Al₂SeS in P-6m2, hexagonal, under 2 GPa pressure by PBE+D3(BJ) -> static dielectric constant κ 8.8
CsCl-type rubidium chloride, +1.2% (110) biaxial strain by PBEsol -> static dielectric constant κ 8.2; vs observed: unstrained RbCl (Fm-3m): static permittivity 5.1
strontium nitride iodide in R-3m, rhombohedral by PBE -> static dielectric constant κ 16.5
ScAlN₂ in C2/m, monoclinic by PBEsol -> static dielectric constant κ 40.5
AlGa2P3 in I-4m2 by PBEsol -> static dielectric constant κ 11.9
rutile magnesium fluoride, -1% (001) biaxial strain by PBE -> static dielectric constant κ 5.4; vs observed: unstrained MgF2 (P42/mnm): static permittivity 5.5
rock-salt sodium iodide by PBEsol -> static dielectric constant κ 7.3; vs observed: static permittivity 7.28 (NaCl structure, 288 K, at 1 MHz)
W₃MoS₈ in P-6m2, hexagonal, uniaxial strain ∥ [0001]: +1.2% by PBE+D3(BJ) -> static dielectric constant κ 11.8
Al4As3P in P-43m by PBE -> static dielectric constant κ 11.3
zirconium(IV) sulfide in Pca2₁, orthorhombic, +1.5% [100] uniaxial strain, lateral dimensions fixed by PBEsol (remark: doubtful) -> static dielectric constant κ 26.2; vs observed: unstrained ZrS2 (CdI2 type, P-3m1): static permittivity 34.5 (in the basal plane, 298 K, infrared reflectance)
4H-silicon carbide by PBEsol -> static dielectric constant κ 10.6; vs observed: static permittivity 10 (4H)
AlBN₂ in P3m1, trigonal, -1.2% (0001) biaxial strain by PBE -> static dielectric constant κ 10.2
Sc₃AlIn₂N₆ in P31m, trigonal, in the Ga₃AlIn₂N₆ lattice by PBEsol -> static dielectric constant κ 11.1
GeSi₃C₄ in P3m1, trigonal, -1.5% (0001) biaxial strain by PBEsol -> static dielectric constant κ 10.6
SrCa₃F₈ in Pm-3m, cubic, uniaxial strain ∥ [111]: +1% by PBEsol -> static dielectric constant κ 8.0
chalcopyrite beryllium silicon nitride, uniaxial strain ∥ [001]: -0.8% by PBEsol -> static dielectric constant κ 8.5